* TiVGe (P4/nmm): r2SCAN density of states within about 0.2 eV of the Fermi level 0.543 states/eV per atom
* PdTeI2, sheet: rSCAN computed widest gap near the Fermi level 0.500 eV, computed gap between filled and empty levels 0.500 eV
* calcium orthogermanate (Fddd, No. 70), antimony-on-germanium substitution, 1 in 6: r2SCAN net spin moment of the cell 1 μB, largest spin moment on one atom 0.144 μB
* magnesium telluride (Pmmn, No. 59), (010) surface plane, 7.0 Å film: PBEsol surface energy 0.3 J/m2
* V2AlGa2 (P1): PET-MAD-S 1.6 (machine-learned potential) volume 14 Å³/atom
* spinel nickel germanate, zinc-on-germanium substitution, 1 in 4: mBJ net spin moment of the cell 14 μB, largest spin moment on one atom 1.745 μB
* Sr2PtAl (R3m), (11-20) surface, 4.3 Å film: MACE-MPA-0 (machine-learned potential) surface energy 0.5 J/m2
* Ti8In2C3N3 (P-3m1, No. 164), aluminum-on-indium substitution, 25% Al: rev-vdW-DF2 density of states within about 0.4 eV of the Fermi level 0.348 states/eV per atom
* potassium chromium sulfide KCr3S5 (C2/m, No. 12), neutral vacancy on the sulfur sublattice (site 4 of 5), 36-atom cell, from the pure elements: HSE06 (remark: not the ground state; doubtful: it includes the strain energy of another functional's geometry) defect formation energy 2.7 eV
* VMoRu6 intermetallic (Amm2, No. 38): vdW-DF3-opt2 computed band gap 0.0 eV
* RuIr2Co intermetallic (I-4m2, No. 119): HSE06 density of states within about 0.4 eV of the Fermi level 0.825 states/eV per atom
* vacancy-ordered double perovskite rubidium hafnium chloride (Fm-3m, No. 225): HSE06 energy of formation -2.1 eV/atom